DFT results

[harmonic transition-state theory on RPBE//rev-vdW-DF2] dissociation of adsorbed SiHCl₃ into adsorbed SiCl₃ and an adsorbed H atom on Si-terminated PtSi(011) (axes b < a < c): log10 of the backward rate constant in s⁻¹ (300 °C, per site at unit coverages) = -0.8, log10 of the reaction probability per collision from the gas (300 °C) = -8.7
[rev-vdW-DF2 on r2SCAN+rVV10 geometries] hydrogenated amorphous silicon carbonitride (SiCN:H) with 39% H (modelled as Si36N22C28H54), reaction Si-N + HBr → Si-Br + H-N of one molecule with one Si-N bond, at one 1.77 Å bond picked for a low transition state, with the attacked Si bonded to 1 H, 1 N and 2 C, and the leaving N to 1 H and 2 Si at angles of 114° and 121° to the bond (remark: not checked against measurements; the glass is a bond-switching model): energy of the molecule beside the bond before it reacts (relative to the free gas and the empty glass) = -0.43 eV
[ωB97M-V//r2SCAN+rVV10] Mn(EtCp)2 adsorbed on hydroxylated α-Al2O3(0001), with 15.3 bridging OH per nm², coverage 0.73 per nm², intact (remark: not checked against measurements): adsorption energy (negative if bound) = -1.12 eV
[r2SCAN+rVV10] HF adsorbed on bare RuO2(110), coverage 0.85 per nm², reacted: split into F (on Ru) and H (on O), 1 F-H bond opened (remark: this method missed its lab check; the slab's magnetism is unchecked; the slab's magnetism is probably much exaggerated): reactive adsorption energy from the gas (negative if exothermic) = -1.83 eV
[HSE06] quartz (SiO₂) (P3₂21), As_Si–Al_Si pair, charge -1, spin 1/2, about C1 symmetry, nucleus: Si with 4 O at 1.61 to 1.62 Å, 3.12 Å from the atom with the most spin (remark: this charge is never the stable one; the isotropic part lacks core polarization): principal ²⁹Si hyperfine value (smallest in size) = 0.09 MHz, principal ²⁹Si hyperfine value (middle in size) = 4.71 MHz, principal ²⁹Si hyperfine value (largest in size) = 5.23 MHz
[harmonic transition-state theory on r2SCAN+rVV10//rev-vdW-DF2] reaction H₂O* + I* → HI* + OH* on Si-terminated TaSi₂(101̄2) (remark: the same calculation in rev-vdW-DF2 missed its lab check on barriers): log10 of the backward rate constant in s⁻¹ (300 °C, per site at unit coverages) = 10.5
[r2SCAN with spin–orbit coupling + Boltzmann transport with a constant relaxation time] LuPb₃ (Pm3̄m), r2SCAN structure (remark: the same calculation in r2SCAN missed its lab check on Hall coefficients for a constant mean free path): ordinary weak-field Hall coefficient at 295 K (negative if electron-like) = 4.78 ×10⁻¹⁰ m³/C
[B3LYP-D4/C-PCM with no outer waters] aqueous species CrF(OH)₃(H₂O)₂⁻, octahedral, quartet: highest harmonic wavenumber = 3825 cm-1
[harmonic transition-state theory on RPBE//rev-vdW-DF2] reaction AlCpI* → Al(Cp)* + I* on Al-terminated θ-CuAl2(001) (remark: the saddle has no imaginary mode on a rigid slab): log10 of the forward rate constant in s⁻¹ (200 °C) = 4.2, log10 of the forward rate constant in s⁻¹ (300 °C) = 5.3, log10 of the forward rate constant in s⁻¹ (400 °C) = 6.1, log10 of the backward rate constant in s⁻¹ (300 °C, per site at unit coverages) = 5.2
[scalar-relativistic r2SCAN] an isolated pair of neutral Mg and Te atoms, lowest electronic state found: highest occupied orbital energy (1.2 Å apart) = -6.15 eV, highest occupied orbital energy (1.3 Å apart) = -6.12 eV, highest occupied orbital energy (1.4 Å apart) = -6.12 eV, highest occupied orbital energy (1.5 Å apart) = -6.15 eV, highest occupied orbital energy (1.6 Å apart) = -6.22 eV, highest occupied orbital energy (1.8 Å apart) = -5.73 eV
[PBEsol on HSE06 geometries] monoclinic HfO₂ (P2₁/c), Hᵢ–N_O pair, charge +1, spin 1/2, on the O site with 3 Hf at a mean 2.08 Å, about C1 symmetry, nucleus: Hf with 6 O at 2.05 to 2.24 Å and 1 N at 2.17 Å, 2.17 Å from the atom with the most spin (remark: this charge is never the stable one; the isotropic part lacks core polarization): isotropic ¹⁷⁷Hf hyperfine coupling a = -14.8 MHz, axial ¹⁷⁷Hf hyperfine coupling b (A∥ = a + 2b) = 0.49 MHz
[PBEsol] GB diffusion of S in fcc Ag, Σ9 (221)[11̄0] symmetric tilt boundary (remark: the same calculation in r2SCAN missed its lab check): migration barrier of the pair of substitutional S and a vacancy on Ag sites (along [1-10]) = 0.32 eV, migration barrier of the pair of substitutional S and a vacancy on Ag sites (along [11-4]) = 0.69 eV, migration barrier of the S interstitial or interstitialcy (along [1-10]) = 0.42 eV
[transition-state theory on ωB97M(2)//PBE0-D3(BJ)] the gas-phase reaction P(OiPr)3 → P(OH)(OiPr)2 + propene (remark: not checked against measurements): log10 of the high-pressure rate constant in s⁻¹ (200 °C) = -13.0, log10 of the high-pressure rate constant in s⁻¹ (300 °C) = -8.3, log10 of the high-pressure rate constant in s⁻¹ (400 °C) = -5.0
[HISS] As dangling bond (backed by one As, one Ga and one In) with added F near the interface of Al2O3 on As-terminated In0.5Ga0.5As(001), 1.3 Å into the In0.5Ga0.5As from interface 2, the lower As-terminated (001) face of In0.5Ga0.5As against Al2O3 (remark: one site in one model; the site was built around H, so may be tight; a lower structure may be missing; a nearby site is lower; a lower state of another sort isn't counted; not checked against measurements): binding energy (positive if bound) relative to a free F atom (charge 0 before and after) = 3.97 eV
[LAK on r2SCAN geometries] a-InGaZnO₄ at a low density of 5.24 g/cm³, Ga atom (bonded to 3 O and 1 H; to 4 O without the defect; 1.78 Å from the defect) at an O vacancy holding one H (charge +1; as H on metal; the missing O was bonded to 2 Ga and 2 Zn; nearest metals Ga at 1.8 Å, Ga at 1.9 Å, Zn at 2.6 Å, Zn at 3.3 Å and Zn at 3.6 Å) (remark: such values missed their lab check; a learned potential made the glass): quadrupole coupling C_Q of ⁷¹Ga = 28.5 MHz
[ωB97M-V//ωB97X-D3(BJ)] the gas-phase dissociation IrH(CO)4⁺ → Ir(CO)4⁺ + H (remark: not checked against measurements): dissociation energy at 0 K = 1.81 eV